crystal & space group & system & theory & remark & thermoelectric power at 900 K and a carrier density of 1e+18 cm⁻³ [μV/K] & thermoelectric power at 900 K and a carrier density of 1e+19 cm⁻³ [μV/K] & thermoelectric power at 900 K and a carrier density of 1e+20 cm⁻³ [μV/K] & thermoelectric power at 900 K and a carrier density of 1e+21 cm⁻³ [μV/K] \\
\hline
rock-salt SnTe & Fm-3m & negative charge carriers (e⁻) & r2SCAN + SOC & The undoped crystal's own electrons and holes change the coefficient by 10 μV/K or more up to 10¹⁸ per cm³ at 300 K, up to 10¹⁹ at 600 K and up to 10²⁰ at 900 K, and the second set's often at heavier doping and lower temperature too. Those values, of which some even have their sign reversed, hang on the gap, and on giving electrons and holes the same relaxation time. r2SCAN usually makes a gap too narrow. HSE06 gives these bands a gap of 0.06 eV & 52 & 4 & -240 & -169 \\
brenkite (Ca₂(CO₃)F₂) & - & valence-band holes & r2SCAN + SOC & The holes are so heavy that they may hop rather than move in bands, which the calculation assumes & 866 & 668 & 469 & 267 \\
Ce(SO4)2·4H2O & Fddd & holes & r2SCAN + SOC & The undoped crystal's own electrons and holes change the coefficient by 10 μV/K or more up to 10¹⁸ per cm³ at 900 K, and the second set's often at heavier doping and lower temperature too. Those values hang on the gap, and on giving electrons and holes the same relaxation time. r2SCAN usually makes a gap too narrow. HSE06 gives these bands a gap of 2.56 eV; The holes are so heavy that they may hop rather than move in bands, which the calculation assumes & 768 & 665 & 470 & 273 \\
Bi₂TiO₅ & Pnma & valence-band holes & r2SCAN + SOC & - & 781 & 583 & 385 & 194 \\